Computed values

| crystal | symmetry | method | r2SCAN band gap before spin-orbit correction [eV] |
|---|---|---|---|
| In2Sn3F8 | C2/c | DFT-r2SCAN | 2.94 |
| CaLa₂O₄ | Fd3̄m | DFT-r2SCAN | 4.32 |
| RaMg₂OsH₈ | P4₂/mmc | DFT-r2SCAN | 2.48 |
| PH₂F₃ | Cmc2₁ | DFT-r2SCAN | 7.32 |
| K₈I₃BrCl₄ | R3̄m | DFT-r2SCAN | 4.58 |
| BaGa₂Si₂O₈ | C2/c | DFT-r2SCAN | 4.81 |
| CsGaCr₂O₈ | C2/m | DFT-r2SCAN | 2.69 |
| C₁₀H₅F₅Fe | P2₁/m | DFT-r2SCAN | 3.24 |
| Ba₂GaAsTe₅ | Pnma | DFT-r2SCAN | 1.26 |
| Na₂TlAgF₆ | R3 | DFT-r2SCAN | 1.31 |
| BaCaMgF6 | P-31c | DFT-r2SCAN | 7.53 |
| Ag₃CoF₆ | Immm | DFT-r2SCAN | 1.26 |
| S₄Br₂O₁₅ | P1 | DFT-r2SCAN | 2.92 |
| KAgZnBr4 | P21/m | DFT-r2SCAN | 3.26 |
| NaSr₃TaO₆ | R3̄c | DFT-r2SCAN | 4.40 |
| Mg2CdTe3 | Cc | DFT-r2SCAN | 2.45 |